clean monoclinic HfO2(-111) slab, surface Hf atom (bonded to 6 O, and to N of the adsorbate; 1.4 Å below the adsorbate-free surface's top heavy atom; one of 2 alike) beside intact adsorbed N2H4, coverage 0.76 per nm²
functional: r2SCAN on r2SCAN+rVV10 geometries
Bader charge of Hf (ground state): 2.62 e
Bader charge of Hf (with the core hole, counting its charge): 2.75 e
range of the initial-state Hf 4f7/2 shifts over the like atoms (highest less lowest): 0.08 eV